Computed values

According to r2SCAN meta-GGA, a (100)-oriented surface of CaYPt₄Si₄ (No. 99) has a ΔE_ads of undissociated H₂S at the r²SCAN level of -0.91 eV.